According to rev-vdW-DF2, H elimination from adsorbed cyclo[C(CHCH<sub>3</sub>)CHCHCHCH] to cyclo[C(CHCH<sub>2</sub>)CHCHCHCH]* and H* on the NiSi(010) surface terminated by both Ni and Si (axes b < a < c) (remark: this method missed its lab check) has a forward barrier E<sub>a</sub>,fwd, referenced to the adsorbed reactant of 1.36 eV and a transition-state energy referenced to the vapor-phase reactant of -1.77 eV.
According to r²SCAN with semicore states, an O atom (bonded to 1 In and 3 Zn at 1.99 to 2.24 Å) in amorphous indium zinc oxide with an atomic In:Zn ratio of 1:2 (pristine, quenched model 6) (remark: such values missed their lab check; a learned potential made the glass) has a ¹⁷O NMR quadrupolar coupling parameter C_Q of 2.26 MHz.
At the binary-encounter-Bethe (BEB) theory on G0W0 levels//ωB97X-D3(BJ) level, gaseous SnH(OMe) (name: hydrido(methoxo)tin) (remark: not checked against measurements) shows a Maxwellian-averaged ionization rate coefficient at an electron temperature of 2 eV of 4.6e-16 m³/s, a Maxwellian-averaged ionization rate coefficient at an electron temperature of 3 eV of 3.1e-15 m³/s, a Maxwellian-averaged ionization rate coefficient at an electron temperature of 5 eV of 1.7e-14 m³/s and a Maxwellian-averaged ionization rate coefficient at an electron temperature of 10 eV of 7.9e-14 m³/s.
According to DFT (LDA), a bilayer of PtSSe (S-Pt-Se from the bottom) on PtSSe (Se-Pt-S from the bottom) in AcB CbA stacking (stacking notation starts at the bottom, capitals mark anions) (remark: not checked against measurements) has a valence band edge E<sub>v</sub> relative to the vacuum above the top surface of -5.212 eV and a conduction band edge with respect to the vacuum level above the slab of -4.507 eV.
At the r²SCAN+rVV10 level, α-In<sub>2</sub>Se<sub>3</sub>-type In<sub>2</sub>S<sub>2</sub>Se QL, atomic order S-In-S-In-Se (bottom first) (the polar form is the one with its fourfold metal below, uniform polarization reversal at fixed lattice, at the transition state) (remark: not checked against measurements) shows a length of the shortest In–S bond at the 6-coordinated In site of 2.52 Å, a d<sub>max</sub>(In–S) for 6-coordinated In of 3.04 Å, an In–S bond distance, In coordination number 4 of 2.42 Å, a length of the shortest In–Se bond at the 4-coordinated In site of 2.59 Å and a d<sub>max</sub>(In–Se) for 4-coordinated In of 2.63 Å.
According to LAK on r²SCAN geometries, a Zn atom (bonded to 4 O at 1.94 to 2.02 Å) in amorphous 1:3:6 indium-gallium-zinc oxide (pristine, quenched model 5) (remark: such values missed their lab check; a learned potential made the glass) has a C_Q (e²qQ/h) of ⁶⁷Zn of 18.7 MHz.
According to DFT-r2SCAN, an O atom (bonded to 4 In; to 3 In without the defect; 3.80 Å from the defect) at interstitial H (charge +1; as a hydroxyl; nearest metals In at 2.6 Å, In at 2.7 Å, In at 2.7 Å, Ga at 2.8 Å and In at 3.0 Å) in amorphous 3:2:1 indium-gallium-zinc oxide (remark: not checked against measurements; a learned potential made the glass; without the cell's charged background, about 0.2 eV higher per unit of positive charge; with the core hole its sign may differ) has an O 1s BE shift (initial state only) vs. mean O BE of the defect-free film of -0.22 eV and an initial-state contribution to the O 1s binding energy shift, referenced to the same atom with no defect present of 0.34 eV.
According to DFT-HSE06, an O vacancy holding one H in amorphous In-Ga oxide (In:Ga = 1:2) (mean over 6 sites with 1 In + 2 Ga around the site) (remark: a learned potential made the glass; not checked against measurements) has a minimum barrier for a single hop converting M–H to hydroxyl, q = +1 of 1.18 eV.
At the ωB97X-D3(BJ) level, the entrance-channel complex of the gas-phase WO(NH<sub>2</sub>)<sub>2</sub>F<sub>2</sub> + NH<sub>3</sub> → WO(NH<sub>2</sub>)<sub>3</sub>F + HF protolysis (2S+1 = 1) shows a distance between the W and F atoms whose bond is broken in the reaction of 1.92 Å, a bond order (Mayer) of the W–F bond broken on going from reactants to products of 0.85, a distance between the H and N atoms whose bond is broken in the reaction of 1.02 Å, a bond order (Mayer) of the H–N bond broken on going from reactants to products of 0.96, a W–N distance (bond formed in the reaction) of 2.31 Å and a Mayer bond index of the W-N bond that the reaction creates of 0.42.
At the r²SCAN+rVV10 level, zinc blende Al0.75Sc0.25N with Zn on 4.17% of the cation sites and Hf on 4.17% of the cation sites (stress-free, one quasi-random Al32Sc12Hf2Zn2N48 cell) (remark: not checked against measurements) shows a total energy difference with respect to the wurtzite phase of 107.7 meV per formula unit.
According to r²SCAN+rVV10, one Sr atom on free-standing graphene with a four-atom hole (one C and its three neighbours) whose 6 rim atoms each carry one H (where it lands) has a minimum Sr–H distance of 2.48 Å.
According to DFT-r2SCAN, the 8 O atoms (those within 4 Å of the defect) at an O vacancy (charge 0; the missing O was bonded to 2 Ga and 1 Zn; nearest metals Ga at 1.3 Å, Ga at 1.5 Å, Zn at 3.1 Å, Ga at 3.9 Å and In at 3.9 Å) in amorphous InGaZnO4 of low density (5.24 g/cm³) (remark: not checked against measurements; a learned potential made the glass) has a site-averaged initial-state O 1s CLBE shift relative to the same sites without the defect of -0.04 eV.
At the RPBE at r²SCAN's lattice level, the Ge<sub>Y</sub>–H<sub>i</sub> pair in C-type yttrium oxide (charge 0, C1 symmetry, local vibrational mode: the 3rd highest of 3, a bend or wag of H across its bond to O) shows a vibrational frequency in the harmonic approximation of 701 cm^-1.
According to DD-PBE0 on HSE06 geometries, an Ir<sub>i</sub> center in gallium nitride (net charge +2, electron spin 1/2, roughly Cs local symmetry) (remark: this charge is never the stable one) has a total spin population on the Ga atoms of 0.03 electrons, a total spin population on the Ir atoms of 0.51 electrons and a total spin population on the N atoms of 0.46 electrons.
At the DFT-r2SCAN level, an O atom (bonded to 3 In and 1 Ga; 3.02 Å from the defect) at an O vacancy (charge +2; the missing O was bonded to 2 In and 1 Ga; nearest metals In at 1.9 Å, In at 2.3 Å, Ga at 2.6 Å, Ga at 3.1 Å and In at 3.2 Å) in amorphous indium gallium oxide with an atomic In:Ga ratio of 1:1 (remark: not checked against measurements; a learned potential made the glass; without the cell's charged background, about 0.2 eV higher per unit of positive charge; with the core hole its sign may differ) shows an O 1s BE shift (initial state only) vs. mean O BE of the defect-free film of -0.73 eV and an initial-state contribution to the O 1s binding energy shift, referenced to the same atom with no defect present of -0.28 eV.
According to DFT-PBEsol, a random distribution of Hf on the Rh sublattice of rhodium [No. 225] (defect-to-lattice-site ratio 12.0:100) has a typical Hf–Hf NN distance of 3.00 Å, a typical separation of Hf from its nearest Rh neighbour of 2.64 Å and a typical Rh–Rh NN distance of 2.65 Å.
At the optB86b-vdW on r²SCAN geometries level, cadmium diffusion by exchange with a vacancy in rhodium silicide [No. 62] (Si sublattice, paired with V_Si, lattice parameters b < a < c, rich limits at the elemental references or the onset of spontaneous vacancy formation, other compounds not considered) (remark: the same calculation in r2SCAN missed its lab check; diffusion in real samples may be far faster) shows a Q with thermal equilibrium vacancies (Rh-rich limit) of 2.18 eV and a Q with thermal equilibrium vacancies (Si-rich limit) of 3.75 eV.
At the r²SCAN+rVV10 level, the reaction N-H* + SiMe(OMe)3 → N-SiMe(OMe)2* + MeOH (first ligand exchange) on (0001)-oriented beta-Si<sub>3</sub>N<sub>4</sub> with surface concentrations of 6.0 NH<sub>2</sub>/nm2 and 6.0 NH/nm2 (calculated in a cell of 1.50 square nanometers) (remark: this method missed its lab check on barriers; a higher saddle may lie on the way) shows an energy barrier relative to the adsorbed reactants of 1.12 eV, an energy of the transition state with respect to the infinitely separated reactants of 0.43 eV, a ΔE‡_rev (adsorbed products → TS) of 0.68 eV and an effective activation barrier E<sub>eff</sub> (maximum height of any state above any preceding state, desorption included) of 1.12 eV.
At the DFT-r2SCAN level, a Ga atom (bonded to 5 O; 3.29 Å from the defect) at interstitial H (charge -1; as H on metal; nearest metals In at 1.9 Å, Ga at 1.9 Å, Zn at 2.0 Å, Ga at 3.1 Å and Ga at 3.3 Å) in amorphous 1:3:2 indium-gallium-zinc oxide (remark: not checked against measurements; a learned potential made the glass; usually not the lowest form at this charge; without the cell's charged background, about 0.2 eV higher per unit of positive charge; with the core hole its sign may differ) shows a Ga 1s BE shift (initial state only) vs. mean Ga BE of the defect-free film of -0.21 eV and an initial-state contribution to the Ga 1s binding energy shift, referenced to the same atom with no defect present of -0.22 eV.
At the HSE06 ΔSCF on r²SCAN geometries level, an In atom (with a share of the trapped electrons; neighbours O at 2.08, 2.12, 2.17 and 2.59 Å; nearest metal In at 3.03 Å; 1.7 Å from the defect) at an O vacancy (charge 0; the missing O was bonded to 2 In, 1 Ga and 1 Zn; nearest metals In at 1.7 Å, In at 1.9 Å, Zn at 2.6 Å, Ga at 3.2 Å and Ga at 3.3 Å) in amorphous 5:1:3 indium-gallium-zinc oxide (remark: not checked against measurements; a learned potential made the glass) shows an indium 3d core-level binding energy minus its mean value in the film without defects of -0.25 eV.
At the HSE06 on r²SCAN geometries level, a Zn atom (bonded to 4 O; 3.57 Å from the defect) at interstitial H (charge +1; as a hydroxyl; nearest metals Ga at 2.4 Å, Zn at 2.6 Å, Ga at 3.2 Å, Zn at 3.4 Å and Zn at 3.6 Å) in amorphous gallium zinc oxide with an atomic Ga:Zn ratio of 1:1 (remark: such values missed their lab check; a learned potential made the glass; includes a lasting rearrangement of the glass) shows a C_Q (e²qQ/h) of ⁶⁷Zn of 21.9 MHz.
According to DFT-r2SCAN, sodium chloride [No. 225] (under uniaxial tension along [100], all other stress components relaxed) (remark: not checked against measurements; in r2SCAN an instability sets in before the peak) has an engineering tensile strain at peak stress of 16.2 %.
At the level of a collision-limit estimate on CCSD(T)//PBE0-D3(BJ), the gas-phase reaction Lu(OMe)3 → Lu(OMe)2 + OMe (remark: not checked against measurements) shows a log10 of an upper bound on the high-pressure rate constant in s⁻¹ at 200 °C of -30.7, a log10 of an upper bound on the high-pressure rate constant in s⁻¹ at 300 °C of -22.1 and a log10 of an upper bound on the high-pressure rate constant in s⁻¹ at 400 °C of -16.0.
At the HSE06+D3(BJ) level, an O vacancy with added NH near the interface of amorphous HfO2 on monolayer WS2 (1.1 Å into the amorphous HfO2 from interface 1) (remark: one site in one model; the defect moves or rebonds away from this site; a lower structure may be missing; the passivant doesn't stay bonded at the defect; not checked against measurements) shows an E<sub>b</sub> (positive if bound) relative to an isolated NH radical at fixed charge +2 of 2.47 eV and a binding energy (positive if bound) relative to a free NH radical (Fermi level at the VBM of monolayer WS2) of 2.47 eV.
At the detailed balance with unit sticking on r²SCAN+rVV10//rev-vdW-DF2 level, Al(N(CH3)2)2(CH3) adsorbed on Al-terminated D023-ZrAl3(110) (remark: the same calculation in rev-vdW-DF2 missed its lab check on binding energies) shows a log10 of the desorption rate constant in s⁻¹ at 200 °C of -10.8, a log10 of the desorption rate constant in s⁻¹ at 300 °C of -5.4 and a log10 of the desorption rate constant in s⁻¹ at 400 °C of -1.6.
At the DFT-HSE06 level, a C<sub>i</sub> center in Zn<sub>3</sub>MgSe<sub>4</sub> [No. 215] (atomically ordered alloy) (remark: a lower state may be missing; the host's gap may be too narrow; this method missed its lab check) shows an ε(+2/+1) − E<sub>v</sub> of 0.49 eV, an E<sub>c</sub> − ε(+2/+1) of 2.15 eV, an ε(+1/0) − E<sub>v</sub> of 1.37 eV, an E<sub>c</sub> − ε(+1/0) of 1.27 eV, an ε(0/-1) − E<sub>v</sub> of 2.01 eV and an E<sub>c</sub> − ε(0/-1) of 0.63 eV.
According to DFT-PBEsol, a single Co adatom on two layers of pseudomorphic W on Ta(110) (remark: not checked against measurements; the added element's arrangement is assumed) has a hopping barrier along the easiest diffusion direction of 0.584 eV.
At the DFT-r2SCAN level, MoP [P-6m2] (WC-type structure, in shear on (10-10) along [-12-10], other stresses relaxed) shows a shear-induced dilatation at 1.4% shear strain of 0.0 %, a shear-induced dilatation at 3.5% shear strain of 0.0 %, a shear-induced dilatation at 7% shear strain of 0.1 %, a shear-induced dilatation at 10.5% shear strain of 0.3 %, a shear-induced dilatation at 14% shear strain of 0.4 % and a shear-induced dilatation at 17.5% shear strain of 0.5 %.
According to PBEsol at r²SCAN's lattice, N on P's site next to interstitial H in zinc-blende InP [F-43m] (charge +1, C3v symmetry, local vibrational mode: the 3rd highest of 4, 2-fold degenerate) has an ω<sub>harm</sub> (64-site cell, 1 k-point) of 405 cm^-1.
According to r²SCAN with semicore states, an O atom (bonded to 3 Ga and 1 Zn at 1.82 to 2.14 Å) in amorphous In-Ga-Zn oxide (In:Ga:Zn = 1:4:1) (defect-free, quenched sample 5) (remark: such values missed their lab check; a learned potential made the glass) has a ¹⁷O NMR quadrupolar coupling parameter C_Q of -3.16 MHz.
At the DD-r²SCAN level, Ga on Al's site next to a vacancy of Al in wurtzite AlN [P63mc] (net spin 1 μB at charge -2 and 0 μB at charge -3, in a metastable form at charge -2) shows a ΔQ (-2/-3) of 1.63 amu^½ Å and a maximum displacement of any atom between the q = -2 and q = -3 geometries of 0.14 Å.
At the rev-vdW-DF2//r²SCAN+rVV10 level, the reaction N2H4 → NHNH2* + H* (dissociative adsorption) on m-WO<sub>3</sub>(001) (clean) (cell cross-section 1.08 nm² parallel to the surface) (remark: r2SCAN+rVV10 missed its lab check on barriers; charge probably enters the slab's conduction band, so it's sensitive to the k-mesh and method) shows an activation barrier relative to the adsorbed state of 1.00 eV, a TS energy vs. separated reactants of -0.50 eV, a reverse activation energy of 0.02 eV and an effective energy barrier (largest climb from any state to any later state on the path) of 1.00 eV.